Calculated properties

compound	space group	method	result
ordered AlP0.625As0.375	Cm	GFN1-xTB (tight binding)	Hill-averaged shear modulus GH 34.37 GPa; E_Hill 88.42 GPa; ν (Hill average) 0.286; estimated Vickers hardness (empirical correlation) 5.190 GPa
Ni2ZrGe3	I4/mmm	PET-OMat-S (machine-learned potential)	Hill-averaged shear modulus GH 60.13 GPa; E_Hill 156.2 GPa; c11 204.4 GPa; c12 67.93 GPa; c13 99.42 GPa; c33 235.0 GPa
Zn6Ni5Ir	Cmmm	PET-OMat-S (machine-learned potential)	Hill-averaged shear modulus GH 48.24 GPa; E_Hill 131.4 GPa; ν (Hill average) 0.362; longitudinal sound velocity vl (polycrystalline) 4.771 km s⁻¹; aggregate shear-wave velocity VS 2.218 km s⁻¹; Debye characteristic temperature from elastic data 321.4 K
In4AgZr5	P4/mmm	MACE-MPA-0 (machine-learned potential)	Hill-averaged shear modulus GH 43.54 GPa; E_Hill 113.8 GPa; c11 148.7 GPa; c12 63.91 GPa; c13 80.66 GPa; c33 132.5 GPa
LuSc3C3	Cc	DFT (PBEsol)	Hill-averaged shear modulus GH 66.01 GPa; E_Hill 166.8 GPa; highest Gamma-point phonon wavenumber of the calculated cell 583.7 1/cm; mixing enthalpy with respect to I-43d Sc4C3 and I-43d Lu4C3 9.807 meV atom⁻¹; ν (Hill average) 0.263; longitudinal sound velocity vl (polycrystalline) 5.819 km s⁻¹
Ni2TiNa2S4	C2/m	SevenNet-0 (machine-learned potential)	Hill-averaged shear modulus GH 15.65 GPa; E_Hill 42.35 GPa; ν (Hill average) 0.353; longitudinal sound velocity vl (polycrystalline) 4.306 km s⁻¹; aggregate shear-wave velocity VS 2.053 km s⁻¹; Debye characteristic temperature from elastic data 268.1 K
Cu5Pt4	I4/mmm	MEAM (force field)	Hill-averaged shear modulus GH 50.26 GPa; E_Hill 137.9 GPa; c11 265.9 GPa; c12 109.4 GPa; c13 157.7 GPa; c33 237.0 GPa
Zr2HfCN2	I4/mmm	PET-OMAD-S (machine-learned potential)	Hill-averaged shear modulus GH 147.4 GPa; E_Hill 366.3 GPa; c11 429.1 GPa; c12 191.3 GPa; c13 97.59 GPa; c33 502.3 GPa